{"compound": "CaAu4P2", "space_group": "R-3m, #166", "method": "PET-MAD-S 1.6 (machine-learned potential)", "average volume per atom [Å³/atom]": 19}
{"compound": "C4Cl4S3", "space_group": "P-1, #2", "method": "HSE06+D3", "longest Cl bond length in the first coordination shell [angstrom]": 2.034}
{"compound": "BiVF6", "space_group": "Fm-3m, #225", "method": "r²SCAN", "spin polarization near EF [%]": 100, "maximum site-projected spin moment [Bohr magnetons]": 1.882}
{"compound": "AlSiO3", "space_group": "P-31m, #162", "method": "G0W0+BSE", "lowest direct exciton binding energy [eV]": 1.176, "excitation energy of the lowest-lying bright excitonic state [eV]": 7.167, "n(589 nm) with excitonic effects": 1.731}
{"compound": "CoCuAl", "space_group": "I4mm, #107", "method": "PBEsol", "ΔEf [eV per atom]": -0.2}
{"compound": "Nb2Pt", "space_group": "I4/mcm, #140", "method": "LDA", "average volume per atom [Å³/atom]": 17}
{"compound": "GdVO4", "space_group": "I41/amd", "system": "-2.4% uniaxial strain along [001]", "method": "HSEsol", "maximum site-projected spin moment [Bohr magnetons]": 6.850}
{"compound": "BaSbS2F", "space_group": "P21/c, #14", "method": "r²SCAN+D3(BJ)", "CBM effective mass [m0]": 0.56}
{"compound": "Zr2Nb2Ta4SiGe3", "space_group": "I4mm", "system": "+1.6% uniaxial strain along [001]", "method": "r²SCAN", "a-axis lattice constant [angstrom]": 5.354, "c lattice constant [angstrom]": 15.03, "ρ [g/cm^3]": 10.32, "mean nearest-neighbour distance [angstrom]": 2.725, "shortest Ge–neighbor distance in the first coordination shell [angstrom]": 2.744, "longest Ge bond length in the first coordination shell [angstrom]": 2.811}
{"compound": "BiSe2", "space_group": "C2/m", "method": "HSEsol", "computed VBM–CBM gap [eV]": 1.2}
{"compound": "Os2PO5", "space_group": "I41/amd, #141", "system": "uniaxial strain ∥ [001]: -3%", "method": "r²SCAN", "a-axis lattice constant [angstrom]": 5.470, "c lattice constant [angstrom]": 12.39, "ρ [g/cm^3]": 8.807, "mean nearest-neighbour distance [angstrom]": 1.732, "shortest P–neighbor distance in the first coordination shell [angstrom]": 1.531, "longest P bond length in the first coordination shell [angstrom]": 1.531}
{"compound": "Y3PdZn2", "space_group": "P4/mmm, #123", "method": "MS-PBEl", "remark": "doubtful: it includes the strain energy of another functional's geometry", "ΔEf [eV per atom]": -0.6}
{"compound": "VSn3Se5Te3", "space_group": "P3m1", "method": "HSE03", "computed VBM–CBM gap [eV]": 0.0}
{"compound": "Sc8AsP3S4", "space_group": "R-3m, #166", "method": "PBEsol", "computed VBM–CBM gap [eV]": 0.0}
{"compound": "Zr4Pt4SiGe3", "space_group": "Pm, #6", "method": "HSE06", "computed VBM–CBM gap [eV]": 0.0}
{"compound": "rock-salt YN", "space_group": "Fm-3m", "system": "-1.6% biaxial strain in the (110) plane", "method": "r²SCAN", "remark": "without LO-TO splitting", "highest Γ-point phonon frequency [cm⁻¹]": 255}